First-principles data

compound & space group & system & method & result \\
\hline
Ru6ZnSi5 & C2/m & neutral Zn antisite on the Ru site (next to 6 Ru, 6 Si and 2 Zn), 24-atom cell & BEEF-vdW & density of states within about 0.4 eV of the Fermi level 0.260 states/eV per atom \\
Ti3Mn8Ga & P3m1 & V substituting for Ti (next to 1 Ga, 12 Mn and 3 Ti), 1 in 9 & vdW-DF2 & density of states within about 0.4 eV of the Fermi level 1.284 states/eV per atom \\
Zn2Al2InMnS8 & C2/m & - & PBEsol & density of states within about 0.4 eV of the Fermi level 0.224 states/eV per atom; spin polarisation near the Fermi level 7.34 %; largest spin moment on one atom 3.465 μB; energy of mixing from Zn2In3MnS8 and Zn2Al3MnS8 in the R-3m structure 13.28 meV/atom \\
MgY2AlN & P4/mmm & neutral Mg antisite on the Y site, 40-atom cell & HSE12s & density of states within about 0.4 eV of the Fermi level 0.173 states/eV per atom \\
Ta3Si2 & P4/mbm & neutral Si vacancy, 30-atom cell & SCAN+rVV10 & density of states within about 0.4 eV of the Fermi level 0.428 states/eV per atom \\
Co3NiMn4 & Im-3m & - & AM05 & density of states within about 0.4 eV of the Fermi level 0.947 states/eV per atom; spin polarisation near the Fermi level 50.94 %; largest spin moment on one atom 2.915 μB \\
Sc4GeCBi & P21/m & neutral C vacancy, 28-atom cell & r²SCAN & density of states within about 0.4 eV of the Fermi level 0.708 states/eV per atom \\
La3Pt4Zn4 & C2/m & Ga substitutional on Zn, 1 in 12 & N12 & density of states within about 0.4 eV of the Fermi level 0.541 states/eV per atom \\
Ba3Zn2Pb4 & C2/m & - & HSE06 & density of states within about 0.4 eV of the Fermi level 0.217 states/eV per atom \\
Ca2Cu4SiGe & P-3m1 & Zn substituting for Cu (next to 3 Cu and 3 Si), 1 in 16 & r²SCAN & density of states within about 0.4 eV of the Fermi level 0.345 states/eV per atom \\
CuFeSb & R3m & Mn substitutional on Cu (8-fold site), 1 in 8 & BEEF-vdW & density of states within about 0.4 eV of the Fermi level 0.604 states/eV per atom; spin polarisation near the Fermi level -17.75 %; net spin moment of the cell 20.39 μB; largest spin moment on one atom 3.062 μB \\
Ti2CO & I41/amd & - & PBEsol & density of states within about 0.4 eV of the Fermi level 0.381 states/eV per atom \\
ScAg2In & Fm-3m & - & HSE06 & density of states within about 0.4 eV of the Fermi level 0.310 states/eV per atom \\
Mo15Co & Pm-3m & neutral Mo vacancy (site 2 of 4), 32-atom cell & PBEsol & density of states within about 0.4 eV of the Fermi level 0.857 states/eV per atom; spin polarisation near the Fermi level -1.38 %; largest spin moment on one atom 1.237 μB \\
sudovikovite (platinum diselenide) & - & Na substitutional on Pt, 1 in 18 & LDA & density of states within about 0.4 eV of the Fermi level 0.281 states/eV per atom \\
RuNi3Si4 & R3 & neutral Si vacancy (next to 6 Ni, 1 Ru and 6 Si), 32-atom cell & vdW-DF2 & density of states within about 0.4 eV of the Fermi level 0.304 states/eV per atom \\